Simulation summary

Q: What does ωB97M-V//ωB97X-D3(BJ) give for the gas-phase dissociation Ge(NH2)(dmamp)⁺ → Ge(NH2)⁺ + dmamp (dmamp: 1-dimethylamino-2-methyl-2-propoxo) (remark: not checked against measurements)?
A: The dissociation energy at 0 K is 3.79 eV.

Task: estimate the HSE06 on r2SCAN geometries result for an O atom (bonded to 2 Ga and 1 Zn; 3.14 Å from the defect) at interstitial H (charge +1; as a hydroxyl; nearest metals Ga at 2.4 Å, Ga at 2.4 Å, Ga at 2.8 Å, Zn at 2.9 Å and Ga at 3.0 Å) in amorphous Ga-Zn oxide (Ga:Zn = 5:1) (remark: such values missed their lab check; a learned potential made the glass).
Answer: ¹⁷O quadrupole coupling constant (C_Q) 5.65 MHz

Task: estimate the RPBE//rev-vdW-DF2 result for the reaction Ni(dmap)2(g) → Ni(s) + 3 C(s) + CO2(g) + N2(g) + 6 CH4(g) (dmap: 1-dimethylamino-2-propoxide) (remark: this method missed its lab check, putting depositions too far uphill).
Answer: electronic reaction energy ΔE$_r$ -5.11 eV, Gibbs free energy of reaction at 200 °C and 1 bar partial pressure of each gas -10.76 eV, Gibbs free energy of reaction at 300 °C and 1 bar partial pressure of each gas -11.80 eV and Gibbs free energy of reaction at 400 °C and 1 bar partial pressure of each gas -12.83 eV

Q: What does r2SCAN give for NiSi2 (Fm-3m) (fluorite-type structure, in tension along [111], other stresses relaxed)?
A: The lateral strain in the [1-10] direction at 1% elongation is -0.2 %, the lateral strain in the [1-10] direction at 2.5% elongation is -0.6 %, the lateral strain in the [1-10] direction at 5% elongation is -1.3 %, the lateral strain in the [1-10] direction at 7.5% elongation is -2.0 %, the lateral strain in the [1-10] direction at 10% elongation is -2.5 % and the lateral strain in the [1-10] direction at 12.5% elongation is -3.0 %.

Q: What does binary-encounter-Bethe (BEB) theory on Hartree-Fock orbitals with an ωB97M-V threshold give for gaseous InCl2(dmae) (name: dichloro(2-dimethylaminoethoxo)indium) (remark: this method missed its lab check)?
A: The maximum of the total ionization cross section σ$_{ion}$(E) for electron collisions is 22.5 Å².

Q: What does r2SCAN give for As-site Ge at the 90° B-core Shockley partial in BAs (F-43m) (Burgers vector 1/6⟨112⟩, line along ⟨110⟩, glide plane (111), core structure: glide set, with the double-period reconstruction, one defect per 13.5 Å of line) (remark: this method missed its lab check in Si; includes the potential of a charged line, which depends on the cell)?
A: The E$_b$ to the dislocation (E$_b$ > 0 attractive), E$_F$ − E$_{VBM}$ = 0.11 eV is -0.04 eV and the E$_b$ to the dislocation (E$_b$ > 0 attractive), E$_F$ − E$_{VBM}$ = 0.54 eV is -0.10 eV.

Q: What does DD-PBE0 on HSE06 geometries give for Mn replacing Sn in rutile SnO$_2$ (P4$_2$/mnm) (charge 0, spin 3/2, about D2h symmetry, nucleus: Sn with 6 O at 2.06 to 2.09 Å, 3.69 Å from the atom with the most spin, mean of 4 alike) (remark: the isotropic part lacks core polarization)?
A: The isotropic ¹¹⁹Sn hyperfine coupling constant A$_{iso}$ is -22.9 MHz and the anisotropic ¹¹⁹Sn hyperfine coupling constant b (A∥ = a + 2b) is -0.79 MHz.

Task: estimate the r2SCAN+rVV10 result for a single Ag adatom at a square-microfacet (A-type) step on the Ti(0001) surface (remark: this method missed its lab check on barriers).
Answer: E$_d$ on the upper terrace (hop mechanism) 0.030 eV, migration barrier along the step bottom, by hopping 0.208 eV, step-descent barrier by hopping, from the upper step edge 0.610 eV, ESB for a descending hop (descent transition state relative to terrace transition state) 0.613 eV, step-descent barrier by exchange, from the upper step edge 0.389 eV and additional step-edge barrier for exchange descent, taken as descent saddle energy minus terrace saddle energy 0.392 eV

Task: estimate the r2SCAN ΔSCF on r2SCAN+rVV10 geometries result for a Ta atom (in Cl4Ta; bonded to 4 Cl, and to 2 O of the surface) of reacted TaCl5 (split into Cl4Ta (on O and Zn) and Cl (on Zn)) on hydroxylated wz-ZnO(0001) (5.6 μ-OH nm⁻²) (adsorbed at a surface density of 0.92 × 10¹⁴ per cm²) (remark: its lab check passed, but had no case like this; the slab has an unscreened polarization field; the slab's own field lowers the top's lines by roughly 0.2 eV against the substrate's; its calibration, in a metal, may not carry over; other products may be lower; less sure, as electrons probably drifted into a level that the hole pulls down; less sure for a transition metal in a compound).
Answer: Ta 4f7/2 binding energy (referenced to the vacuum level of the adsorbate-free surface, calibrated to one measured line) 29.58 eV

Q: What does r2SCAN ΔSCF give for an O atom (neighbours Ga at 1.83 Å (which has 4 O), Ga at 1.84 Å (4 O), Ga at 1.93 Å (4 O); 3.35 Å from the defect) at an O vacancy holding one H (charge +1; as H on metal; the missing O was bonded to 1 Ga and 2 Zn; nearest metals Zn at 1.7 Å, Zn at 2.0 Å, Ga at 2.9 Å, Ga at 3.0 Å and Ga at 3.4 Å) in amorphous oxide of Ga and Zn in the atomic ratio 1:1 (remark: not checked against measurements; a learned potential made the glass; without the cell's charged background, about 0.2 eV higher per unit of positive charge)?
A: The O 1s binding energy relative to the average for oxygen in the defect-free film is 0.58 eV.

Q: What does HSE06 on r2SCAN geometries give for Sb-site C at the 90° Ga-core Shockley partial in GaSb (F-43m) (Burgers vector 1/6⟨112⟩, line along ⟨110⟩, glide plane (111), core structure: glide set, with the double-period reconstruction, one defect per 17.3 Å of line) (remark: the same calculation in r2SCAN missed its lab check in Si; includes the potential of a charged line, which depends on the cell; an electronic state is unsure)?
A: The binding energy to the dislocation in charge state -1 (positive = attractive) is 0.21 eV.

Q: What does TASK on r2SCAN geometries give for BAs:O (F-43m, N_O = 5.7×10²⁰ cm⁻³, 1.56% of As sites) (periodic dopants (q = 0, site sym. mm2), undoped r2SCAN cell, w/o SOC) (remark: not checked against measurements; another form is close in energy, and other methods may prefer it)?
A: The shift of the lowest majority-spin VBM-derived level upon doping is -0.281 eV, the spectral weight carried by the lowest level split from the top of the valence band, for majority spin is 8 %, the shift of the second-lowest majority-spin VBM-derived level upon doping is -0.106 eV, the majority-spin spectral weight of the second-lowest VBM sublevel is 56 %, the doping-induced shift of the third-lowest level of the split top of the valence band, majority-spin is 0.119 eV and the majority-spin spectral weight of the third-lowest level of the split top of the valence band is 23 %.